Simulation summary

rev-vdW-DF2 run on OH-terminated α-cristobalite SiO2(101) with 4.9 single Si-OH groups per nm², band of the Si-O stretch of OH bonded to Si (mixed with the bend of OH bonded to Si; motion of the slab's own bonds; 6 modes per cell) at the reacting site after the step O-SiMe3* + [AlMe2(OiPr)]2 → O-Al2Me3(OiPr)2* + SiMe4 (earlier: SiMe3(NMe2) binds at O-H and loses NMe2 as HNMe2), 1.6 nm² cell (remark: not checked against measurements; the product may have lower forms) finished: surface-normal component of the infrared intensity per cell = 310 km/mol